Computed values

compound & space group & case & functional & remark & result \\
\hline
the gas-phase dissociative electron attachment e⁻ + BMe(OiPr) → BMe + OiPr⁻ & - & - & B2GP-PLYP-D3(BJ)//ωB97X-D3(BJ) & not checked against measurements & thermochemical reaction threshold ΔE(0 K) 3.09 eV \\
initially bare amorphous HfO2, after replacing 0.8 O per nm² by S & - & reaction O(surface) + 1/2 S2(g) → S(surface) + 1/2 O2(g), 1.20 nm² cell & RPBE//r²SCAN+rVV10 & not checked against measurements; one patch of a glass that a learned potential made & mean reaction energy between zero coverage and this coverage 1.38 eV \\
surface dissociation step Si2H6(ad) → 2 SiH3(ad) on molybdenum(111) & - & - & RPBE//rev-vdW-DF2 & not checked against measurements & ΔE of reaction with adsorbates at infinite separation -3.19 eV \\
amorphous SiO2 with 4.1 OH per 100 Å² of surface & - & reaction O-H* + PH2(tBu) → O-PH(tBu)* + H2 (PH2(tBu) = (tert-butyl)phosphine), simulation cell cross-section 1.45 nm² & HSE06-D3(BJ)//r²SCAN+rVV10 & r2SCAN+rVV10 missed its lab check on barriers; one patch of a glass that a learned potential made; the slab has a lower form & surface reaction barrier starting from the adsorbed state 2.92 eV; energy of the transition state with respect to the separated reactants 1.94 eV \\
HfSiO4 & I41/amd & interstitial K & r2SCAN & this charge state isn't settled & distance between K and its nearest neighbor O in the -1 charge state 2.20 Å \\
H atom transfer from adsorbed CH3CH2CH2CH3 to the Si-terminated (112) surface of tetragonal WSi2, leaving CH3CH2CH2CH2* & - & - & rev-vdW-DF2 & not checked against measurements & ΔE of reaction with adsorbates at infinite separation -0.87 eV \\
a vacancy of Mo in free-standing monolayer MoS2 (2H) under 2% biaxial tension & - & - & dielectric-dependent range-separated hybrid r²SCAN & a charge is only barely stable & largest stable q (signed) 1 e; lowest stable charge state -2 e \\
wurtzite AlN doped with 8.33% In on the cation sites & - & cell and ions relaxed to zero stress, single Al44In4N48 SQS cell & LDA & - & longitudinal bulk acoustic wave velocity along the c axis, open circuit 10.14 km s⁻¹ \\
uncovered Ru(0001) compared with a SiOCH surrogate, methylated amorphous SiO2 carrying 2.8 Si-bound CH3 and 1.4 OH per nm² & - & initial uptake of RuO4 after the inhibitor 1,2,4-triazole (100 Pa; a full layer wherever it stays), precursor pressure at the surface 10 Pa & transition-state theory on optB88-vdW//r²SCAN+rVV10 (no better than guessing on published processes) & r2SCAN+rVV10 missed its lab check on sticking probabilities; first steps on ideal surfaces, not a film's selectivity; one patch of a glass that a learned potential made; the slab may have a lower form; this approach missed its lab check on selectivity; uptake on Ru(0001) may be too high; uptake on SiOCH may be too low & decadic logarithm of the uptake rate ratio r(Ru(0001))/r(SiOCH) at 150 °C 12.0; decadic logarithm of the uptake rate ratio r(Ru(0001))/r(SiOCH) at 250 °C 10.5; decadic logarithm of the uptake rate ratio r(Ru(0001))/r(SiOCH) at 350 °C 9.5 \\
gas-phase reaction AsMe2(OtBu) → AsMe2 + OtBu & - & - & r²SCAN-D4//PBE0-D3(BJ) & not checked against measurements & bond-breaking enthalpy at 298 K 283.3 kJ mol⁻¹ \\
amorphous Si3N4 with 4.3 NH2 and 4.3 NH per 100 Å² of surface & - & (1-ethyl-1,4-cyclohexadiene)(ethylbenzene)ruthenium adsorbed, supercell area 1.16 nm², p_gas = 10 Pa & transition-state theory on rev-vdW-DF2//r²SCAN+rVV10 & not checked against measurements; crowded by its periodic images; one patch of a glass that a learned potential made; the slab has a lower form & log10 of the fractional coverage of physisorbed or chemisorbed intact molecules in equilibrium with the gas at 250 °C, not counting reactions -6.6 \\
Ir(111) (clean surface) & - & surface Ir atom (bonded to 9 Ir, and to Ga of the adsorbate; level with the adsorbate-free surface's top heavy atom; one of 3 alike) beside the adsorbed product of the step GaMe3 → GaMe2* + Me*, areal coverage of 0.98 per square nanometer & r²SCAN ΔSCF on r²SCAN+rVV10 geometries & its lab check passed, but had no case like this; the product may have lower forms & Ir 4f7/2 core-level binding energy (CLBE, Fermi-level reference, aligned to one measured peak) 60.33 eV; Ir 4f7/2 chemical shift referenced to the substrate's own Ir 4f7/2 line -0.48 eV; initial-state component of the Ir 4f7/2 binding energy shift with respect to the substrate line -0.50 eV; final-state (screening) contribution to the Ir 4f7/2 binding energy shift from the substrate line 0.02 eV \\
TaN(001)/a-HfO2/TaN(001) stack & - & model's 3 Hf atoms bonded to seven O and one N in the amorphous HfO2 in a stack & PBEsol on r²SCAN geometries & atoms' shifts narrowly missed their lab check; one small model of the interface; the shift's zero is unsure by a few tenths of an eV; the frozen core made Hf's shifts 21% too large in test molecules & average initial-state Hf 4f chemical shift referenced to the mean peak position in amorphous HfO2 between 3 and 5.5 Å from the metal 0.01 eV; lowest Hf 4f binding energy shift in the initial-state approximation, relative to the average binding energy in amorphous HfO2 at 3–5.5 Å from the metal -0.41 eV; maximum initial-state contribution to the Hf 4f binding-energy shift, measured from the mean line 3 to 5.5 Å into the amorphous HfO2 from the metal 0.34 eV \\
amorphous InGaZnO4 of low density (5.24 g/cm³) & - & H atom (neighbours In at 1.87 Å (which has 4 O), In at 1.90 Å (4 O); nearest O at 2.68 and 2.70 Å) at an O vacancy holding one H (charge +1; as H on metal; the missing O was bonded to 2 In and 1 Ga; nearest metals In at 2.0 Å, Ga at 2.0 Å, In at 2.1 Å, Ga at 3.0 Å and In at 3.5 Å) & LAK on r²SCAN geometries & such values missed their lab check, which had only other elements; a learned potential made the glass & electric quadrupole coupling constant C_Q of the ²H nucleus 0.062 MHz; electric-field-gradient (EFG) asymmetry η 0.28 \\
gas-phase electron–N2O collision process yielding the NO⁺ fragment ion, a neutral N atom and 2 free electrons & - & parent molecule: nitrous oxide & CCSD(T)//ωB97X-D3(BJ) & - & thermochemical reaction threshold ΔE(0 K) 14.00 eV \\
bare Cu(111) slab & - & full inhibitor layer of benzaldehyde (bound by benzaldehyde → C7H5O* + ½ H2), 1.48 nm² slab cell, inhibitor loading 4.7 molecules/nm² & r²SCAN+rVV10 & the full layer is unfavourable at 200 °C and 100 Pa; this layer may not form & largest pinhole diameter after desorption of the least strongly bound molecule 2.8 Å; surface coverage θ from the molecules' van der Waals radii 0.99; maximum opening diameter 0.3 Å; mean vertical distance from the surface to the molecules' topmost atoms 6.6 Å \\
amorphous Ga2O3 & - & Ga atom (with a share of the trapped electrons; neighbours O at 1.91, 2.03, 2.05 and 2.11 Å; nearest metal Ga at 2.41 Å; 4.09 Å from the defect) at interstitial H (charge -1; as a hydroxyl; nearest metals Ga at 2.5 Å, Ga at 2.6 Å, Ga at 2.6 Å, Ga at 2.7 Å and Ga at 3.0 Å) & r2SCAN & not checked against measurements; a learned potential made the glass; metals trap two of the electrons, and in HSE06 such forms are almost never as stable as charge +1; without the cell's charged background, about 0.2 eV higher per unit of positive charge; with the core hole its sign may differ & initial-state Ga 1s binding energy relative to the average for gallium in the defect-free film -0.04 eV; Ga 1s binding energy shift without final-state effects, relative to the same atom in the absence of the defect -0.58 eV \\
N vacancy near the interface of Si3N4 on polar Al0.25Ga0.75N surfaces & - & depth 4.0 Å in a-Si3N4 from interface 2 with the N face (000-1) of Al0.25Ga0.75N, site with 3 Si neighbours & TASK & one site in one model; not converged with the cell's size; the same calculation in HSE06 missed its lab check & defect transition level (+3/+1) above EV of Al0.25Ga0.75N 1.51 eV \\
pristine Cu(111) compared to a-HfO2 with a surface OH density of 6.7 per nm² & - & initial uptake of (cyclopentadienyl)tris(dimethylamido)hafnium after the inhibitor trimethoxy(propyl)silane (100 Pa; a layer with a one-molecule gap in each cell wherever it stays), precursor pressure at the surface 10 Pa & transition-state theory on r²SCAN+rVV10 (no better than guessing on published processes) & this method missed its lab check on sticking probabilities; first steps on ideal surfaces, not a film's selectivity; one patch of a glass that a learned potential made; this approach missed its lab check on selectivity & decadic logarithm of the uptake rate ratio r(Cu(111))/r(HfO2) at 150 °C 16.2 \\
isolated Si⁰–Se⁰ atom pair & - & lowest state found, classical two-body scattering using the repulsive portion of V(R), COM collision energy & scalar-relativistic Hartree-Fock & not checked against measurements & MTCS at 100 eV 3.50 Å²; MTCS at 300 eV 1.98 Å²; MTCS at 1000 eV 0.995 Å²; MTCS at 3000 eV 0.459 Å² \\
bare Si(100), with buckled dimers (p(2×2)) & - & surface Si atom (bonded to 3 Si, and to Si of the adsorbate; 0.3 Å below the adsorbate-free surface's top heavy atom) beside reacted SiH4 (split into SiH3 (on Si) and H (on Si)), coverage 0.85 per nm² & r²SCAN on r²SCAN+rVV10 geometries & other products may be lower & ground-state Bader charge of Si -0.04 e; QTAIM charge of Si in the presence of the core hole, including the hole's charge -1.50 e \\
diamond(111), with one H on each top C atom & - & band of the symmetric Mo-O stretch of O bonded to Mo (one mode per cell) at the reacting site after the step C-H* + MoO2Cl2 → C-MoO2Cl* + HCl, 0.9 nm² cell & rev-vdW-DF2 & the product may have lower forms & mean bond length ⟨r⟩ of the stretching bonds 1.695 Å \\
gaseous BH2(OH2)⁻ & - & in loosely held pieces, anion of: aquadihydridoboron & ωB97M-V//ωB97X-D3(BJ) & - & multiplicity of the most stable spin state 1 \\
gas-phase dissociative electron attachment e⁻ + GeH3(iBu) → GeH2(iBu) + H⁻ & - & - & PBE0-D3(BJ)//ωB97X-D3(BJ) & not checked against measurements & thermochemical reaction threshold ΔE(0 K) 2.85 eV \\